Calculated properties

Formula; Space group; Case; Theory; Remark; Result
intermetallic ErCoRu; Imma; -; r2SCAN; 4f moments left out; magnetic moment 0.0 μB/atom
lanthanum osmium oxide (La3Os2O10); C2/m; -; r2SCAN; -; theoretical energy band gap 0.3 eV
Bi2InTe4; R-3m; (0001) surface; r2SCAN+rVV10; -; work function φ 4.8 eV
MgMo2O4; I-4m2; -; r2SCAN; -; magnetic moment 0.0 μB/atom
barium thorium telluride (Ba3ThTe7); Imm2; -; r2SCAN+rVV10; -; B_0 34 GPa
CuPN2; I-42d; -; r2SCAN; -; formation energy per atom -0.3 eV per atom
MoO(PO4); P4/n; -; Meep, on r2SCAN+rVV10 with the gap of HSE06; -; "wire-grid extinction ratio (ER) at λ = 365 nm 2.3 dB; wire-grid transmission for the passed polarisation at 365 nm 88 %"
PtTe; R-3m; -; Eliashberg theory (on r2SCAN's linear response, with PBEsol's spin-orbit correction); -; "λ⟨ω²⟩ 65.2 meV²; logarithmic average phonon frequency ω_log in r2SCAN, including any spin-orbit correction 9.2 meV"